Simulation summary

ScZrSnC (space group P-3m1), neutral Sn vacancy, 32-atom cell by r²SCAN -> mean outward shift of the defect site's first shell of neighbours 0.005 Å, largest shift of a host atom 0.058 Å
ordered BaGa1.5Al0.5 (space group Fmmm, #69), neutral V_Ba defect (next to 2 Al and 10 Ga), supercell of 24 atoms by r²SCAN -> mean outward shift of the defect site's first shell of neighbours 0.034 Å, largest shift of a host atom 0.121 Å